rev-vdW-DF2//r2SCAN+rVV10 predicts that the reaction [C2H5S]* + MoCl5 → Cl* + [C2H5S]MoCl4 at a full inhibitor layer of ethanethiol (bound by EtSH + OH* → C2H5S* + H2O; 4.5 per nm²) on amorphous Al2O3 surface with an OH density of 7.2 nm⁻² (1.11 nm² supercell) (remark: not checked against measurements; from a constrained structure, not a true saddle; one patch of a glass that a learned potential made; the slab has a lower form) has a transition-state energy relative to the separated reactants of -0.70 eV and a barrier height measured from the adsorbed state of 0.35 eV.
r2SCAN+rVV10 gives the reaction HfCl4 → HfCl3* + Cl* at a full inhibitor layer of hexanethiol (bound by HexSH + OH* → C6H13S* + H2O; 4.2 per nm²), less one molecule per cell, on amorphous HfO2 with 6.7 OH per nm² (1.19 nm² cell) (remark: not checked against measurements; an unconfirmed saddle; one patch of a glass that a learned potential made) a transition-state energy relative to the separated reactants of -0.87 eV, a barrier height measured from the adsorbed state of 1.05 eV and a ΔE_TS, inhibited minus uninhibited surface, each at its best site of 1.40 eV.
RPBE//r2SCAN+rVV10 predicts that the etch step (*O)3SiF + HCl(g) + H2O(g) → (*O)2SiClF + *OH + H2O(g) (HCl breaking the Si-O back bond, with H2O as the proton's relay) on α-cristobalite SiO2(101) slab terminated by 4.9 single Si–OH groups per nm² of surface (1.63 nm² surface cell) (remark: r2SCAN+rVV10 missed its lab check on barriers) has a transition-state energy relative to the separated reactants of 1.48 eV and an energy barrier for the back reaction from the adsorbed product complex of 0.47 eV.
r2SCAN+rVV10 predicts that the reaction [C5H7O2]* + Ru(C6H6)(chd) → [C5H7O2]Ru(C6H6)* + chd (Ru(C6H6)(chd) = (benzene)(1,3-cyclohexadiene)ruthenium) at a full inhibitor layer of acetylacetone (enol) (bound by Hacac + NH2* → C5H7O2* + NH3; 3.4 per nm²) on amorphous Si3N4 with 4.3×10¹⁴ cm⁻² NH2 and 4.3×10¹⁴ cm⁻² NH (1.16 nm² supercell) (remark: not checked against measurements; from a constrained structure, not a true saddle; its edge-sharing tetrahedra may be unusually reactive; one patch of a glass that a learned potential made; the products lie above the transition state; the slab has a lower form) has a transition-state energy relative to the separated reactants of 2.19 eV.